Calculated properties

- pristine tungsten (110) substrate, surface W atom (bonded to 10 W, and to F of the adsorbate; level with the adsorbate-free surface's top heavy atom; one of 3 alike) beside intact adsorbed hexafluorobutadiene, at a coverage of 0.88/nm²: PBEsol ΔSCF on r2SCAN+rVV10 geometries (remark: its lab check passed, but had no case like this; at best metastable, as a reacted form is lower) core-level W 4f7/2 binding energy (from the Fermi level, calibrated to one measured line) 31.40 eV, core-level W 4f7/2 binding-energy shift (relative to the substrate's own line) 0.01 eV